Simulation summary

At the r2SCAN+rVV10 level, H2 adsorbed on a-HfO2 at 6.7 OH nm⁻² with surface-bound O-Co(C5H5)* from the CoCp2 + O-H* ligand-exchange step with cyclopentadiene elimination (1.19 nm² surface unit cell) (remark: one patch of a glass that a learned potential made; the precursor's own reaction is doubtful; the reference surface relaxed to a lower form) shows a shortest distance from the molecule's H to the surface's Hf of 3.54 Å and a net Bader charge of the adsorbed molecule of -0.01 e.
According to transition-state theory on HSE06-D3(BJ)//r2SCAN+rVV10, the reaction Ru(chd)(CO)2* + H2 → RuH(CO)2(chd·H)* on AlN(0001), with NH2 on three in four of the top Al atoms and NH3 on the rest, carrying the product of Ru(chd)(CO)3 → Ru(chd)(CO)2* + CO (1.00 nm² cell, gas at 10 Pa) (remark: not checked against measurements; the polar slab has an unscreened field; the product can fall back, so it assumes a further step that takes 1 s; the surface rearranged as it relaxed) has a log10 of the net rate per site in s⁻¹, ignoring competing reactions (150 °C) of -4.1, a log10 of the net rate per site in s⁻¹, ignoring competing reactions (250 °C) of -5.4, a log10 of the net rate per site in s⁻¹, ignoring competing reactions (350 °C) of -6.3 and a log10 of the net rate per site in s⁻¹, ignoring competing reactions (450 °C) of -7.0.
At the transition-state theory on rev-vdW-DF2//r2SCAN+rVV10 level, the reaction [C4H9S]* + HfCl4 → Cl* + [C4H9S]HfCl3* at a full inhibitor layer of butanethiol (bound by BuSH + OH* → C4H9S* + H2O; 5.5 per nm²) on hydroxylated wurtzite ZnO(0001), with 5.6 bridging OH per nm² (1.44 nm² cell, gas at 10 Pa) (remark: not checked against measurements; from a constrained structure, not a true saddle; in the adsorbed product the ligand only bridges to the surface; other bonds change too; the polar slab has an unscreened field; the product can fall back, so it assumes a further step that takes 1 s; the top may be a constrained point on the way into the layer; the top of the way in, as none of the reaction's own was located; with estimated vibrations) shows a log10 of the net rate per site in s⁻¹, ignoring competing reactions (150 °C) of -28.2, a log10 of the net rate per site in s⁻¹, ignoring competing reactions (250 °C) of -24.0 and a log10 of the net rate per site in s⁻¹, ignoring competing reactions (350 °C) of -22.2.
According to rev-vdW-DF2//r2SCAN+rVV10, the reaction HfCp(NMe2)3 → Hf(NMe2)3* + C5H5* (HfCp(NMe2)3 = (cyclopentadienyl)tris(dimethylamido)hafnium) on Ru(0001) surface covered by a quarter monolayer of oxygen on hcp sites in a (2×2) pattern (1.01 nm² surface unit cell) (remark: r2SCAN+rVV10 missed its lab check on barriers; from a constrained structure, not a true saddle) has a transition-state energy (relative to the separated reactants) of -1.29 eV.
At the transition-state theory on optB88-vdW//r2SCAN+rVV10 level, the reaction Mo(CO)6 → Mo(CO)5* + CO* at a full inhibitor layer of CF3COOH (bound by CF3COOH → C2O2F3* + ½ H2; 5.6 per nm²), less one molecule per cell, on bare TiN(100) (1.78 nm² cell, gas at 10 Pa) (remark: not checked against measurements; from a constrained structure, not a true saddle; the product can fall back, so it assumes a further step that takes 1 s; with estimated vibrations) shows a log10 of the net rate per site in s⁻¹, ignoring competing reactions (150 °C) of -17.9, a log10 of the net rate per site in s⁻¹, ignoring competing reactions (250 °C) of -17.5 and a log10 of the net rate per site in s⁻¹, ignoring competing reactions (350 °C) of -17.2.
At the transition-state theory on HSE06-D3(BJ)//r2SCAN+rVV10 level, tricarbonyl(trimethylenemethane)ruthenium adsorbed on a full inhibitor layer of aniline (bound by aniline + OH* → C6H6N* + H2O; 3.3 per nm²) on hydroxylated hexagonal La2O3(0001), with 10.0 OH per nm² (1.20 nm² cell, gas at 10 Pa) (remark: not checked against measurements; the slab has a lower form; the surface has many forms, and lower ones may exist; with estimated vibrations) shows a log10 of the equilibrium fractional coverage by the intact molecule, ignoring reactions (250 °C) of -7.4.
At the optB88-vdW//r2SCAN+rVV10 level, the reaction MoO2(acac)* + H2 → MoHO2* + Hacac on amorphous MoO3 with 4.1 OH per nm² (a model of molybdenum's native oxide), carrying the product of O-H* + MoO2(acac)2 → O-MoO2(acac)* + Hacac (1.46 nm² surface unit cell) (remark: not checked against measurements; one patch of a glass that a learned potential made; the precursor's own reaction is doubtful) shows a reaction energy (from the separated reactants to the separated products) of 2.25 eV.
According to transition-state theory on rev-vdW-DF2//r2SCAN+rVV10, the reaction Ta(NtBu)(NMe2)3 → Ta(NtBu)(NMe2)2* + NMe2* (Ta(NtBu)(NMe2)3 = (tert-butylimido)tris(dimethylamido)tantalum) at a full inhibitor layer of (dimethylamino)trimethylsilane (bound by SiMe3(NMe2) → SiC5H14N* + ½ H2; 2.0 per nm²), less one molecule per cell, on bare Mo(110) (1.54 nm² cell, gas at 10 Pa) (remark: not checked against measurements; the product can fall back, so it assumes a further step that takes 1 s; with estimated vibrations) has a log10 of the net rate per site in s⁻¹, ignoring competing reactions (150 °C) of -3.3, a log10 of the net rate per site in s⁻¹, ignoring competing reactions (250 °C) of -2.5 and a log10 of the net rate per site in s⁻¹, ignoring competing reactions (350 °C) of -2.5.
At the ωB97M-V//r2SCAN+rVV10 level, the reaction [C8H17O3P]H* + Hf(NMe2)4 → [C8H17O3P]Hf(NMe2)3* + HNMe2 (Hf(NMe2)4 = tetrakis(dimethylamido)hafnium) at a full inhibitor layer of octylphosphonic acid (bound by OctPO3H2 + NH2* → PC8H18O3* + NH3; 4.3 per nm²) on amorphous Si3N4 with 4.3 NH2 and 4.3 NH per nm² (1.16 nm² cell) (remark: not checked against measurements; from a constrained structure, not a true saddle; its edge-sharing tetrahedra may be unusually reactive; one patch of a glass that a learned potential made; the slab has a lower form) shows a transition-state energy (relative to the separated reactants) of 2.96 eV and an activation barrier (from the adsorbed state) of 3.69 eV.
At the transition-state theory on optB88-vdW//r2SCAN+rVV10 level, HfCl4 adsorbed on a full inhibitor layer of butanoic acid (bound by nPrCOOH → C4H7O2* + ½ H2; 6.1 per nm²) on Cu (111), bare (1.48 nm² periodic slab, gas held at 10 Pa) (remark: not checked against measurements; with estimated vibrations) shows a log10 of the equilibrium fractional coverage by the intact molecule, ignoring reactions (250 °C) of -8.6.
According to transition-state theory on optB88-vdW//r2SCAN+rVV10, the reaction C6H15Si* + H2O → C6H16OSi + H* at a full inhibitor layer of butyl(dimethylamino)dimethylsilane (bound by SiMe2(nBu)(NMe2) + H* → SiC6H15* + C2H7N; 2.1 per nm²) on amorphous SiO2 with 4.1×10¹⁴ OH/cm² (1.45 nm² periodic slab, gas held at 10 Pa) (remark: r2SCAN+rVV10 missed its lab check on layers' densities and losses; one patch of a glass that a learned potential made; the slab has a lower form) has a Arrhenius activation energy of desorption of the gaseous product (250 °C) of 1.28 eV and a log10 of the rate constant of desorption of the gaseous product in s⁻¹ (250 °C) of 6.6.
At the transition-state theory on optB88-vdW//r2SCAN+rVV10 level, the reaction MoO2(acac)* + H2 → MoHO(OH)(acac)* on Cu2O(100) with 5.6 bridging OH per nm² (a model of copper's native oxide), carrying the product of O-H* + MoO2(acac)2 → O-MoO2(acac)* + Hacac (1.43 nm² periodic slab, gas held at 10 Pa) (remark: not checked against measurements; the precursor's own reaction is doubtful; the product can fall back, so it assumes a further step that takes 1 s; with estimated vibrations) shows a log10 of the net rate per site in s⁻¹, ignoring competing reactions (150 °C) of -16.0, a log10 of the net rate per site in s⁻¹, ignoring competing reactions (250 °C) of -15.1, a log10 of the net rate per site in s⁻¹, ignoring competing reactions (350 °C) of -14.5 and a log10 of the net rate per site in s⁻¹, ignoring competing reactions (450 °C) of -14.0.
At the transition-state theory on rev-vdW-DF2//r2SCAN+rVV10 (no better than guessing on published processes) level, the initial uptake of (cyclopentadienyl)trimethoxohafnium with no inhibitor on Cu(111) (bare) vs. AlN(0001) (top Al atoms: 75% NH2, 25% NH3) (partial pressure of the precursor: 10 Pa) (remark: this method missed its lab check on sticking probabilities; first steps on ideal surfaces, not a film's selectivity; the limits are for a further step that takes 1 s or no time; this approach missed its lab check on selectivity; uptake on AlN may be too low) shows a lower limit of log10 of the uptake rate on Cu(111) over that on AlN (350 °C) of 7.1.
According to RPBE//r2SCAN+rVV10, the reaction Hf(NMe2)4 → Hf(NMe2)3* + NMe2* (Hf(NMe2)4 = tetrakis(dimethylamido)hafnium) on bare cubic TaN(100), distorted (1.54 nm² cell) (remark: r2SCAN+rVV10 missed its lab check on barriers; a structure isn't fully relaxed; includes a rearrangement of the surface; its electronic state is in doubt; the ideal slab's distortion is peculiar to this cell) has an activation barrier (from the adsorbed state) of 0.80 eV.
At the rev-vdW-DF2//r2SCAN+rVV10 level, (tert-butyl)phosphine adsorbed on dimerized (100) face of Si0.5Ge0.5 (2×1 reconstruction, every dimer atom singly H-terminated) (1.22 nm² surface unit cell) (remark: not checked against measurements; one random arrangement of the alloy) shows a molecular adsorption energy (negative if bound) of -0.35 eV.
At the ωB97M-V//r2SCAN+rVV10 level, the reaction Si(nPr)(OMe)3 → Si(nPr)(OMe)2* + OMe* (with one of the surface's OH pulled off it and onto the Si; Si(nPr)(OMe)3 = trimethoxy(propyl)silane) on m-ZrO2(-111) hydroxylated with 4.5 bridging OH nm⁻² (1.33 nm² surface unit cell) (remark: not checked against measurements) shows a reaction energy (from the separated reactants to the adsorbed products) of -1.98 eV.
At the optB88-vdW//r2SCAN+rVV10 level, the reaction Ru(acac)3 → C15H20O6Ru* + H* (by C-H scission; Ru(acac)3 = tris(acetylacetonato)ruthenium) on Co (0001), bare (1.47 nm² surface unit cell) (remark: r2SCAN+rVV10 missed its lab check on barriers; a higher saddle may lie on the way) shows a transition-state energy (relative to the separated reactants) of -1.29 eV.
According to rev-vdW-DF2//r2SCAN+rVV10, the reaction O-H* + Hf(MeCp)2Me(OMe) → O-Hf(MeCp)2Me* + MeOH (Hf(MeCp)2Me(OMe) = methoxo(methyl)bis(methylcyclopentadienyl)hafnium) on a-Si2N2O (NH2: 1.7 nm⁻², OH: 3.4 nm⁻², NH: 3.4 nm⁻²) (1.18 nm² surface unit cell) (remark: not checked against measurements; its edge-sharing tetrahedra may be unusually reactive; one patch of a glass that a learned potential made; the slab has a lower form) has a reaction energy (from the separated reactants to the adsorbed products) of -0.55 eV, a reaction energy (from the separated reactants to the separated products) of -0.51 eV and a desorption energy of the gaseous product of 0.04 eV.
At the rev-vdW-DF2//r2SCAN+rVV10 level, the reaction MoCl5 → MoCl4* + Cl* at a full inhibitor layer of pyridine (bound by pyridine → C5H4N* + ½ H2; 4.2 per nm²) on Pt (111), bare (1.67 nm² surface unit cell) (remark: not checked against measurements) shows a transition-state energy (relative to the separated reactants) of -0.59 eV and a shift of the transition-state energy by the inhibitor (inhibited less uninhibited surface, each at its best site) of 1.77 eV.
According to transition-state theory on r2SCAN+rVV10, MoCl5 adsorbed on a full inhibitor layer of (dimethylamino)trimethylsilane (bound by SiMe3(NMe2) + H* → SiC3H9* + C2H7N; 3.4 per nm²) on Si(100)-(2×1), with one OH and one H on each dimer, and every OH on the same side of the row (1.18 nm² cell, gas at 10 Pa) (remark: not checked against measurements; with estimated vibrations) has a log10 of the equilibrium fractional coverage by the intact molecule, ignoring reactions (400 °C) of -8.6.
According to r2SCAN+rVV10, the reaction MoO2Cl2 → MoO2Cl* + Cl* at a full inhibitor layer of (dimethylamino)trimethylsilane (bound by SiMe3(NMe2) → SiC5H14N* + ½ H2; 2.0 per nm²), less one molecule per cell, on β-Mo2N-type W2N(001), tetragonal, bare (1.46 nm² surface unit cell) (remark: its electronic state is in doubt; the slab has a lower form) has a Bader charge of the reacting W atom at the transition state of 0.92 e, a Bader charge of the reacting Mo atom at the transition state of 1.59 e and a Bader charge of the reacting Cl atom at the transition state of -0.63 e.
At the transition-state theory on r2SCAN+rVV10 level, the reaction PH2(tBu) → PH2* + tBu* (PH2(tBu) = (tert-butyl)phosphine) on bare Ge(100), with buckled dimers (p(2×2)) (1.28 nm² cell, gas at 10 Pa) (remark: this method missed its lab check on sticking probabilities; a higher saddle may lie on the way; a lower path may exist; a structure isn't fully relaxed; an approximate top, which may be no true saddle; the product may have a lower form; with estimated vibrations) shows a log10 of the net rate per site in s⁻¹, ignoring competing reactions (150 °C) of -10.3, a log10 of the net rate per site in s⁻¹, ignoring competing reactions (250 °C) of -5.9, a log10 of the net rate per site in s⁻¹, ignoring competing reactions (350 °C) of -4.2 and a log10 of the net rate per site in s⁻¹, ignoring competing reactions (450 °C) of -3.6.
At the r2SCAN+rVV10 level, H2 adsorbed on a-Al2O3 at 7.2 OH nm⁻² with surface-bound O-Co(C5H5)* from the CoCp2 + O-H* ligand-exchange step with cyclopentadiene elimination (1.11 nm² surface unit cell) (remark: includes a rearrangement of the surface; one patch of a glass that a learned potential made; the precursor's own reaction is doubtful; the slab has a lower form) shows a change in the cell's dipole moment on adsorption (positive if its positive end points outward) of 0.37 e Å, a zero-point correction to the adsorption energy of 0.17 eV and a harmonic entropy of adsorption (250 °C, 1 bar) of -125 J/(mol K).
At the transition-state theory on optB88-vdW//r2SCAN+rVV10 level, tricarbonyl(trimethylenemethane)ruthenium adsorbed on a full inhibitor layer of ethanol (bound by EtOH + OH* → C2H5O* + H2O; 5.7 per nm²), less one molecule per cell, on wurtzite CoO(0001) with 5.7 bridging OH per nm² (a model of native cobalt oxide) (1.40 nm² periodic slab, gas held at 10 Pa) (remark: not checked against measurements; this method nearly closes the oxide's gap; with estimated vibrations) shows a log10 of the equilibrium fractional coverage by the intact molecule, ignoring reactions (250 °C) of -9.8.